Simulation summary

DFT (r2SCAN) predicts that a Sb<sub>Si</sub> center in Mo<sub>3</sub>Si (Pm-3n, no. 223) (remark: not checked against measurements) has a dissolution energy of Sb with elemental bulk Sb and Si as reference states of 1.96 eV.
RPBE on r2SCAN geometries predicts that one impact of a neutral 50 eV Ne atom on p(2×2) asymmetric-dimer model of clean Si(100) (incident along the normal, aimed at a point 0.1 Å from the highest Si atom, on a line that passes 0.10 Å from Si at the top and 1.82 Å from Si 1.4 Å below the top, slab at 0 K, at the moment of the greatest force on the projectile) (remark: not checked against measurements; the pseudopotentials make the closest collision's repulsion too low; one trajectory, not a mean) has a potential energy relative to the slab at rest and the projectile at infinity of 28.89 eV.
r2SCAN-D4//ωB97X-D3(BJ) (ωB97X-V for some structures) gives the gas-phase reaction Ru(C6H6) + Si(OH)4 → RuH(OSi(OH)3)(C6H6) (second reactant: a molecular model of a silanol, in a model with no Si-H; surface modeled: silica) (remark: not checked against measurements; the new group bends back onto the metal, which a surface may not allow) a ΔH of reaction at 298 K of -212.7 kJ mol⁻¹.
DFT (r2SCAN) gives Ti<sub>Hf</sub>-Al<sub>Si</sub> in HfSiO<sub>4</sub> (I4<sub>1</sub>/amd, no. 141) (charge -1) a Bader effective charge of an individual O atom at a distance of 0.5 Å from the defect center of -1.32 e, a Bader effective charge of an individual O atom at a distance of 2.3 Å from the defect center of -1.46 e, a Bader effective charge of an individual O atom at a distance of 2.4 Å from the defect center of -1.46 e, a Bader effective charge of an individual O atom at a distance of 2.7 Å from the defect center of -1.45 e, a Bader effective charge of an individual Hf atom at a distance of 2.7 Å from the defect center of 2.73 e and an O Bader charge (mean of 4 atoms, 2.8 Å from defect centre) of -1.44 e.
LAK on r2SCAN geometries gives SiGe (F-43m) with Cd on 3.12% of the Ge sites (7.3×10²⁰ cm⁻³) (ordered alloy, periodic array of neutral dopants, at the undoped r2SCAN lattice, no spin-orbit coupling) (remark: not checked against measurements) a theoretical E<sub>C</sub> − E<sub>V</sub> of the undoped host of 1.112 eV.
r2SCAN ΔSCF on r2SCAN+rVV10 geometries predicts that a C atom (bonded to 3 H and Si; one of 3 alike) of intact adsorbed SiMe3(NMe2) on bare monoclinic-phase HfO<sub>2</sub> (-111) substrate (coverage 0.76 per nm²) (remark: not checked against measurements) has an E<sub>B</sub>(C 1s) − E<sub>B</sub>(C 1s of C bonded to 3 H and one Si in SiMe3(NMe2) gas) of 0.25 eV.
r2SCAN molecular dynamics predicts that one impact of a neutral 5 eV H atom on p(2×2) buckled-dimer model of the bare Si<sub>0.5</sub>Ge<sub>0.5</sub>(100) surface (incident along the normal, on a line that passes 0.80 Å from Ge at the top and 1.81 Å from Ge 1.5 Å below the top, slab at 0 K) (remark: not checked against measurements; one trajectory, not a mean) has a final number of broken substrate bonds of 0.00.
binary-encounter-Bethe (BEB) theory on G0W0 levels//ωB97X-D3(BJ) gives gaseous InH2(OMe) (name: dihydrido(methoxo)indium) (remark: this method missed its lab check) a peak electron-impact TICS of 10.2 Å².
DFT (r2SCAN) predicts that an extra S atom in amorphous Ti37Al27C36 (mean over cells, without zero-point energy) (remark: not checked against measurements; a site's energy may be too low, if the glass itself settled; a cell of the glass isn't fully settled; a most stable site has a host atom moved to another place, and a lower one may have been missed; the glass itself settled at a site, which makes this unsure; a learned potential made the glass) has an energy change per atom on dissolving from triplet S<sub>2</sub> gas into the most stable site of -2.21 eV.
DFT (r2SCAN) gives a Ga atom (bonded to 4 O; to 5 O without the defect; 2.56 Å from the defect) at interstitial H (charge -1; as a hydroxyl; nearest metals Ga at 2.4 Å, In at 2.5 Å, In at 2.6 Å, Ga at 2.6 Å and Ga at 2.8 Å) in amorphous In-Ga-O with In:Ga = 1:1 (remark: such values missed their lab check; a learned potential made the glass; it may ionize in a larger cell; metals trap two of the electrons, and in HSE06 such forms are almost never as stable as charge +1; includes a lasting rearrangement of the glass; the sign means little, as η is near 1) a ⁷¹Ga C_Q of 13.4 MHz and an asymmetry η<sub>Q</sub> of the quadrupole coupling tensor of 0.94.
DFT (r2SCAN) gives a B<sub>Si</sub> center in sinoite (Si<sub>2</sub>N<sub>2</sub>O) (charge +1, C1 symmetry, local vibrational mode: the highest of 3, in a phonon gap) a normalized kinetic energy distribution (KED) weight in the mode for a neighboring N atom 1.59 Å away from the defect's B of 0.33, a normalized kinetic energy distribution (KED) weight in the mode for a neighboring N atom 1.64 Å away from the defect's B of 0.20, a proportion of the vibrational mode's kinetic energy localised on the boron of the defect of 0.19 and a normalized kinetic energy distribution (KED) weight in the mode for a neighboring N atom 1.58 Å away from the defect's B of 0.06.
HISS predicts that an In vacancy with added 2 H near the interface of amorphous Al2O3 on bixbyite In2O3(001) (3.7 Å into the bixbyite In2O3 from interface 1) (remark: one site in one model; the same calculation in HSE06 missed its lab check) has an ε(+2/0) relative to the valence band maximum of bixbyite In<sub>2</sub>O<sub>3</sub> of 1.41 eV, an ε(+2/-1) relative to the valence band maximum of bixbyite In<sub>2</sub>O<sub>3</sub> of 1.47 eV and an ε(0/-1) relative to the valence band maximum of bixbyite In<sub>2</sub>O<sub>3</sub> of 1.58 eV.
r2SCAN+rVV10 predicts that the short-circuited Mo(110)/Pca2_1-Hf<sub>0.5</sub>Zr<sub>0.5</sub>O<sub>2</sub>(001)/Mo(110) heterostructure (8 cation planes thick, ordered alloy, bcc Mo strained to fit the film, abrupt single-domain model, polarization counted from cubic fluorite, polarized from bottom to top, with one added H atom between cation planes 5 and 6 from the bottom, one per 79 Å², neutral cell, planes counted from the interface that the polarization points away from) (remark: not checked against measurements) has a Bader charge averaged over the cations in cation plane 1 of 2.43 e, a Bader charge averaged over the cations in cation plane 2 of 2.67 e, a Bader charge averaged over the cations in cation plane 3 of 2.67 e, a Bader charge averaged over the cations in cation plane 4 of 2.67 e, a Bader charge averaged over the cations in cation plane 5 of 2.67 e and a Bader charge averaged over the cations in cation plane 6 of 2.67 e.
rev-vdW-DF2 predicts that a bilayer of GaSe-type GaInS2 (S-Ga-In-S from the bottom) in AbbA BaaB stacking (sites lettered from the bottom, anions in capitals) (remark: not checked against measurements) has a d<sub>int</sub> (distance between the layers' facing atomic planes) of 3.066 Å, an electrostatic potential offset between vacuum plateaus (top minus bottom) of -643.0 mV, an interlayer shear mode of rigid layers of 14.4 cm⁻¹ and an out-of-plane rigid-layer mode frequency of 29.0 cm⁻¹.
LAK on r2SCAN geometries gives an O atom (bonded to 1 In, 1 Ga and 1 Zn; to 1 In, 1 Ga and 2 Zn without the defect; 2.56 Å from the defect) at an O vacancy with one H 2.5 Å away (charge -1; as H on metal; the missing O was bonded to 2 In, 1 Ga and 1 Zn; the metals nearest to the vacant site are In at 1.8 Å, In at 1.9 Å, Ga at 2.3 Å, Zn at 2.5 Å and Zn at 3.7 Å) in amorphous indium gallium zinc oxide with an atomic ratio of In:Ga:Zn = 1:3:2 (remark: such values missed their lab check; a learned potential made the glass; metals trap two of the electrons, and in HSE06 such forms are almost never as stable as charge +1) a C_Q(¹⁷O) of 3.51 MHz.
r2SCAN+rVV10//rev-vdW-DF2 gives the reaction Co(tmeda)Cl2* → Co(CH3N(CH2)CH2CH2N(CH3)CH3)Cl2* + H* on Si-terminated CoSi2(111) precovered with 8.1 Cl per nm² (1.49 nm² cell, tmeda: tetramethylethylenediamine) (remark: the same calculation in rev-vdW-DF2 missed its lab check on clean surfaces' barriers; the barrier may be far too high, as the path may not begin at the reactant's lowest pose; the surface itself rearranges; the clean surface was searched harder than the layer; it binds differently on the clean surface) a TS energy shift, covered minus clean surface, gas-referenced of 2.88 eV.
rev-vdW-DF2 predicts that the reaction Si3H8* + Cl* → SiH3SiH2SiH2* + HCl* on Si-terminated PtSi(011) (axes b < a < c) precovered with 6.3 Cl per nm² (1.58 nm² cell) (remark: not checked against measurements; the layer rearranges into a higher form than its reference, and a lower one may exist) has a reaction energy relative to isolated adsorbed species, without coadsorbate interactions of 0.21 eV.
DFT (r2SCAN) predicts that an In atom (neighbours O at 2.09, 2.10, 2.12, 2.17 and 2.25 Å; nearest metal Ga at 3.03 Å; 2.55 Å from the defect) at an O vacancy (charge +2; the missing O was bonded to 3 In; nearest metals In at 2.3 Å, In at 2.6 Å, Ga at 2.9 Å, In at 3.3 Å and Ga at 3.4 Å) in amorphous In-Ga-O with In:Ga = 2:1 (remark: such values missed their lab check, which had only other elements; a learned potential made the glass) has a C_Q (e²qQ/h) of ¹¹⁵In of 216 MHz and an asymmetry η<sub>Q</sub> of the quadrupole coupling tensor of 0.56.
PW6B95-D3(BJ)//ωB97X-D3(BJ) predicts that the gas-phase protolysis Sc(acac)3 + HI → Sc(acac)2I + Hacac (Hacac: acetylacetone (enol), acac: acetylacetonate) (remark: the same calculation in ωB97M-V missed its lab check on activation energies) has an enthalpy change at 298 K from the separated reactants to the singlet activated complex of step 1 of 2 of -21.3 kJ mol⁻¹.
HSE06//r2SCAN+rVV10 predicts that initially clean rutile GeO<sub>2</sub>(110) with 0.9 O atoms per nm² each replaced by 2 F atoms (1.07 nm² cell) (remark: sensitive to the slab's thickness) has a change in vacuum level on surface modification, aligned to the potential in the slab interior of 0.25 eV.
rev-vdW-DF2 gives Co(iPr-dad)2 adsorbed on Co/Si-terminated CoSi(100) precovered with 1.9 N(CH3)2 per nm² (1.56 nm² cell, iPr-dad: 1,4-diisopropyl-1,4-diazabutadiene) a closest H(ads)–Co(surf) contact of 1.81 Å, a closest N(ads)–Si(surf) contact of 2.10 Å, a closest C(ads)–Co(surf) contact of 2.02 Å, a maximum C-C bond length within the adsorbate of 1.53 Å, a longest Co–N bond in the adsorbed species of 1.97 Å and a longest C–N bond in the adsorbed species of 1.50 Å.
HSE06 ΔSCF on r2SCAN+rVV10 geometries gives an O atom (in C2H8NOTi; bonded to H and Ti) of the adsorbed product of the step (O)2Ti(NMe2)2* + H2O → (O)2Ti(NMe2)(OH)* + HNMe2 (earlier: Ti(NMe2)4 binds at O-H and loses NMe2 as HNMe2, then the grafted group loses NMe2 as HNMe2 to another O-H) on hydroxylated (001) surface of anatase TiO<sub>2</sub> with 4.7 terminal OH groups per nm² (coverage 0.78 per nm²) (remark: not checked against measurements; the real surface's full reconstruction is left out; one NMe2 had taken a further hydrogen beforehand, which the equation doesn't show; the product may have lower forms) an O 1s CLS relative to O coordinated to 2 H in an isolated H<sub>2</sub>O molecule of -2.24 eV.
r2SCAN-D4//ωB97X-D3(BJ) predicts that the gas-phase protolysis MoH2(EtCp)2 + N2H4 → MoH(NH2NH)(EtCp)2 + H2 (remark: the same calculation in ωB97M-V missed its lab check on activation energies) has a ΔH‡ (298 K, singlet path, vs. separated reactants) of 222.7 kJ mol⁻¹.
r2SCAN with half a core hole gives an O atom (of a hydroxyl; neighbours Zn at 2.00 Å (which has 5 O), In at 2.24 Å (6 O), In at 2.32 Å (6 O); H at 0.990 Å; 0.99 Å from the defect) at interstitial H (charge +1; as a hydroxyl; nearest metals Zn at 2.5 Å, In at 2.8 Å, In at 2.9 Å, In at 3.0 Å and In at 3.0 Å) in amorphous In-Ga-Zn oxide (In:Ga:Zn = 10:1:1) (1 eV broadening, energy scale calibrated to ZnO's measured peak) (remark: such values missed their lab check; a learned potential made the glass; the structure isn't a minimum in HSE06; includes a lasting rearrangement of the glass) an oxygen K-edge photoabsorption onset (defined by σ reaching 0.25 Mb) of 533.28 eV, a center of gravity of the O K-edge absorption from 528 to 548 eV of 540.06 eV, a 1st peak energy in O K-XANES (of 2 peaks) of 535.0 eV and an O K-edge absorption peak energy (2nd of 2 peaks) of 540.4 eV.
rev-vdW-DF2//r2SCAN+rVV10 predicts that the clean SrO-terminated tetragonal SrTiO<sub>3</sub>(001) surface after substitution of 2.5 O nm⁻² by 2 Br each (1.21 nm² cell) (remark: a rebuilt layer, which a real surface needn't reach) has a change in vacuum level on surface modification, aligned to the potential in the slab interior of 3.09 eV.
DFT (r2SCAN) gives V<sub>Sb</sub>-Ga<sub>Sb</sub> in zinc-blende GaSb (F-43m, no. 216) (charge -1) a Bader effective charge of an individual Ga atom at a distance of 3.8 Å from the defect center of 0.29 e, a Bader effective charge of an individual Ga atom at a distance of 4.1 Å from the defect center of 0.21 e, a Bader effective charge of an individual Ga atom at a distance of 4.4 Å from the defect center of 0.22 e, a Bader effective charge of an individual Sb atom at a distance of 4.8 Å from the defect center of -0.32 e, a Bader effective charge of an individual Sb atom at a distance of 5.5 Å from the defect center of -0.31 e and a Bader effective charge of an individual Sb atom at a distance of 5.6 Å from the defect center of -0.32 e.
DFT (r2SCAN) gives an O atom (bonded to 1 In and 3 Zn; 3.32 Å from the defect) at interstitial H (charge -1; as a hydroxyl; nearest metals Zn at 2.5 Å, Zn at 2.5 Å, In at 2.6 Å, In at 2.9 Å and In at 3.1 Å) in amorphous In-Zn oxide (In:Zn = 1:1) (remark: such values missed their lab check; a learned potential made the glass; it may ionize in a larger cell; metals trap two of the electrons, and in HSE06 such forms are almost never as stable as charge +1; includes a lasting rearrangement of the glass) a C_Q(¹⁷O) of -2.65 MHz and an asymmetry η<sub>Q</sub> of the quadrupole coupling tensor of 0.84.
DFT (r2SCAN) gives Y<sub>La</sub>-Hf<sub>La</sub> in hexagonal La<sub>2</sub>O<sub>3</sub> (P-3m1, no. 164) (charge +1, on the O site with 4 La at 2.37 to 2.45 Å) an O Bader charge (mean of 2 atoms, 5.4 Å from defect centre) of -1.39 e and a Bader effective charge of an individual O atom at a distance of 6.4 Å from the defect center of -1.38 e.
PBEsol ΔSCF on r2SCAN+rVV10 geometries gives an Al atom (in C2H5Al; bonded to C, and to 3 Pd of the surface) of reacted AlEt3 (split into C2H5Al (on Pd) and 2 × C2H5 (on Pd)) on bare Pd(111) (coverage 0.95 per nm²) (remark: not checked against measurements; other products may be lower) a core-level Al 2p3/2 binding-energy shift (relative to Al bonded to 3 C in gaseous AlEt3, after adding the adsorbate-free surface's work function) of -1.18 eV.
DFT (r2SCAN) gives an O vacancy with added 2 H near the interface of SiO2 on Si(001) (model 3) (0.4 Å into the amorphous SiO2 from interface 1) (remark: one site in one model; one charge is only metastable; the same calculation in HSE06 missed its lab check) a trap energy E<sub>T</sub> − E<sub>V</sub> for the +2/0 transition, referenced to the Si valence band of -0.76 eV.
binary-encounter-Bethe (BEB) theory on G0W0 levels//ωB97X-D3(BJ) gives gaseous OsMe3 (name: trimethylosmium) (remark: not checked against measurements) a peak electron-impact TICS of 18.8 Å² and an electron energy at which the ionization cross section peaks of 66 eV.
optB88-vdW//rev-vdW-DF2 predicts that the reaction CH2CCH* + O* → CHCCH* + OH* on Ir(100) (remark: the same calculation in rev-vdW-DF2 missed its lab check) has an E<sub>act</sub> vs. separately adsorbed reactants of 1.01 eV.